Computed values

Formula, Case, Method, Remark, Desorption energy of the gas-phase product [eV]
α-cristobalite SiO2(101) with 4.9 single silanols per nm², "etch step (*CH2)(*O)2SiF + HF(g) + NH3(g) → (*CH2)(*O)SiF2 + *OH + NH3(g) (HF breaking the Si-O back bond, with NH3 as the proton's relay; CH2 in place of one of the site's O neighbours), 1.63 nm² cell", HSE06-D3(BJ)//r2SCAN+rVV10, not checked against measurements; a better way to the gas may need less, 0.59